Computed values

bare amorphous InGaZnO4, surface In atom (bonded to 4 O, and to Cl of the adsorbate; 1.2 Å below the adsorbate-free surface's top heavy atom) beside intact adsorbed HfCl4, coverage 0.86 per nm²
functional: PBEsol ΔSCF on r2SCAN+rVV10 geometries
remark: its lab check passed, but had no case like this; one small patch, and a learned potential made the glass; its calibration, in a metal, may not carry over
In 3d5/2 core-level binding energy (CLBE, from the surface's pre-adsorption vacuum level, aligned to one measured peak): 450.49 eV